Q: What does DFT-r2SCAN give for Zr6As2O (C2/m)?
A: The Zr–O nearest-neighbor distance is 2.27 angstrom and the Zr–As nearest-neighbor distance is 2.74 angstrom.

Q: What does r²SCAN+rVV10 give for Ba6Pt2Cu (C2/m)?
A: The Ba–Pt nearest-neighbor distance is 3.08 angstrom and the Ba–Cu nearest-neighbor distance is 3.20 angstrom.

Q: What does DFT-r2SCAN give for Na3LiCr2S6 (C2/m)?
A: The Cr–S nearest-neighbor distance is 2.39 angstrom, the Li–S nearest-neighbor distance is 2.59 angstrom and the Na–S nearest-neighbor distance is 2.71 angstrom.

Q: What does DFT-r2SCAN give for Zr2FeCu (P4/mmm)?
A: The Zr–Fe nearest-neighbor distance is 2.77 angstrom and the Zr–Cu nearest-neighbor distance is 2.84 angstrom.

Q: What does r²SCAN+rVV10 give for V2CS2 (P-3m1)?
A: The V–C nearest-neighbor distance is 2.07 angstrom and the V–S nearest-neighbor distance is 2.35 angstrom.

Q: What does DFT-r2SCAN give for Yb7Au3 (P6_3mc)?
A: The Yb–Au nearest-neighbor distance is 2.93 angstrom.

Task: estimate the DFT-r2SCAN result for NiZn2 (P4/mmm).
Answer: Ni–Zn nearest-neighbor distance 2.43 angstrom

Q: What does DFT-r2SCAN give for Zr10Zn3Bi3 (P-62m)?
A: The nearest-neighbour spacing d(Zr–Zr) is 2.73 angstrom, the Zr–Zn nearest-neighbor distance is 2.84 angstrom and the Zr–Bi nearest-neighbor distance is 2.91 angstrom.